Computed values

NOSb in Cc, #9 by DSH -> theoretical band gap 4.08 eV
InAl3P2Sb2 in R3m, +0.5% biaxial strain in the (0001) plane by r²SCAN+D4+SOC -> energy relative to the unstrained cell 0.570 meV/atom, mean in-plane stress, positive in tension 0.702 GPa
antiperovskite InNSc3 in Pm-3m, #221 by optB88-vdW -> density of states within about 0.2 eV of the Fermi level 0.486 states/eV per atom
Heusler GaNbNi2 by PET-OMat-S (machine-learned potential) -> volume 13.4 Å³ per atom
AlGaNi2 in P63/mmc, #194 by r²SCAN -> density of states within about 0.2 eV of the Fermi level 0.429 states/eV per atom, energy relative to the Fm-3m structure 51.34 meV/atom
BCRb in P63/mmc, #194 by HSE06 -> density 4.726 g/cm³, mean distance to the nearest neighbour 2.090 Å, lattice constant a 2.910 Å, lattice constant c 10.38 Å, mean distance from the Rb site to its 18 nearest neighbours 3.030 Å
Cu5Sn in C2, #5 by mBEEF -> theoretical band gap 0.00 eV; vs experiment: Cu5Sn (phase not stated): band gap = 0 eV (metallic, no gap)
AlCuF6 in R-3, #148 by SOGGA11 -> largest spin moment on one atom 1.074 μB
Al2N2Zr in C2/m, #12 by LDA -> density of states within about 0.4 eV of the Fermi level 0.236 states/eV per atom
Co3FePt2 in P2/m, #10 by TASK -> density of states within about 0.2 eV of the Fermi level 0.844 states/eV per atom, spin polarisation near the Fermi level -74.94 %, largest spin moment on one atom 3.107 μB
Ti3ReNi2 in P4/mmm, +1.5% uniaxial strain along [100] by MACE-MPA-0 (machine-learned potential) (remark: without LO-TO splitting) -> highest zone-center phonon 272 cm⁻¹
Ag4BrCl3 in Amm2 by LDA -> theoretical smallest direct gap 0.840 eV
HfO5SiZn in C2/c, #15 by LDA -> formation energy -3.00 eV per atom
InLaN4Sc2 in Pmmm, #47 by HSEsol -> theoretical smallest direct gap 1.251 eV
GaIn2SeTe2 in P-3m1, #164, +3% biaxial strain in the (11-20) plane, other dimensions held by optPBE-vdW (remark: doubtful) -> density of states within about 0.2 eV of the Fermi level 0.486 states/eV per atom
AsIrS in Pca21, #29 by PET-OMAD-S (machine-learned potential) -> bulk modulus 168 GPa